Calculated properties

According to PBEsol, Cd incorporated on the Sc sublattice (site 1 of 4) in Sc4HfTiO10 [Cm, monoclinic] (1/12 substitution) has a net magnetic moment of the simulation cell (spin only) of 1 Bohr magnetons and a maximum local spin moment of 0.258 Bohr magnetons.

At the PBEsol level, Ge incorporated on the Ga sublattice in MnAu2Ga [Fm-3m, cubic] (1/8 substitution) (remark: doubtful) shows a net magnetic moment of the simulation cell (spin only) of 31.42 Bohr magnetons.

According to HSE06, Cd incorporated on the In sublattice (site 2 of 3) in ScIn6AlN8 [C2/m, monoclinic] (1/12 substitution) (remark: doubtful) has a net magnetic moment of the simulation cell (spin only) of 1 Bohr magnetons.

At the PBEsol level, Fe incorporated on the Sn sublattice in calcium tin oxide [Pnma, orthorhombic] (1/8 substitution) shows a net magnetic moment of the simulation cell (spin only) of 4 Bohr magnetons and a maximum local spin moment of 3.050 Bohr magnetons.

At the r²SCAN level, As incorporated on the Se sublattice (site 1 of 3) in PdSe6Cl2 [P21/c, monoclinic] (1/24 substitution) shows a net magnetic moment of the simulation cell (spin only) of 1 Bohr magnetons and a maximum local spin moment of 0.405 Bohr magnetons.

According to HSE12s, a neutral Mg-site vacancy (site 1 of 3) in Mg6VCrO8 [P4/mmm, tetragonal] (32-atom supercell) has a net magnetic moment of the simulation cell (spin only) of 0.222 Bohr magnetons and a maximum local spin moment of 2.741 Bohr magnetons.

According to GAM, a neutral Cd-site vacancy (site 2 of 2) in MgCd2Hg2S5 [Imm2, orthorhombic] (30-atom supercell) (remark: doubtful: the moment doesn't fit the electron count, so bands are partly filled on this k-mesh) has a net magnetic moment of the simulation cell (spin only) of 1.592 Bohr magnetons and a maximum local spin moment of 0.187 Bohr magnetons.

According to HSE06, a neutral Fe vacancy in Sr3Fe2O4Cl2 [I4/mmm] (33-atom cell) has a net magnetic moment of the simulation cell (spin only) of 18 Bohr magnetons and a maximum local spin moment of 3.399 Bohr magnetons.

At the PBEsol level, Sb substituting for Ca in Ca4Al6O13 [I-43m] (1 in 8) shows a net magnetic moment of the simulation cell (spin only) of 1 Bohr magnetons and a maximum local spin moment of 0.217 Bohr magnetons.

According to HLE17, a neutral Sn-site vacancy in SnGe3Si2N8 [R-3m, rhombohedral] (56-atom supercell) has a net magnetic moment of the simulation cell (spin only) of 4.012 Bohr magnetons and a maximum local spin moment of 0.460 Bohr magnetons.

According to MS-PBEl, Sb substituting for Se in Cd2SeTe [Pmc21] (1 in 8) (remark: doubtful: the moment doesn't fit the electron count, so bands are partly filled on this k-mesh) has a net magnetic moment of the simulation cell (spin only) of 0.763 Bohr magnetons and a maximum local spin moment of 0.153 Bohr magnetons.

According to r2SCAN+D3(BJ), Bi substituting for Te (5-fold site) in β-TeI [C2/m] (1 in 12) has a net magnetic moment of the simulation cell (spin only) of 1 Bohr magnetons and a maximum local spin moment of 0.318 Bohr magnetons.

At the HSE06 level, a neutral native Si interstitial in Co3Al3Si [R-3m, rhombohedral] (28-atom supercell) (remark: doubtful) shows a net magnetic moment of the simulation cell (spin only) of 7.895 Bohr magnetons.

According to AM05, Zn substituting for In (next to 2 S and 2 Se) in AgIn5S4Se4 [P-42m] (1 in 10) (remark: doubtful: a missing or small moment may come from starting with too little spin, or none) has a net magnetic moment of the simulation cell (spin only) of 0.000 Bohr magnetons and a maximum local spin moment of 0.000 Bohr magnetons.

According to N12, In incorporated on the Ge sublattice (site 1 of 2) in germanium(IV) sulfide [Fdd2, orthorhombic] (1/12 substitution) has a net magnetic moment of the simulation cell (spin only) of 0.999 Bohr magnetons and a maximum local spin moment of 0.087 Bohr magnetons.

At the r²SCAN level, O incorporated on the F sublattice (site 1 of 3) in CaTiF5 [C2/c, monoclinic] (1/20 substitution) shows a net magnetic moment of the simulation cell (spin only) of 3 Bohr magnetons and a maximum local spin moment of 0.755 Bohr magnetons.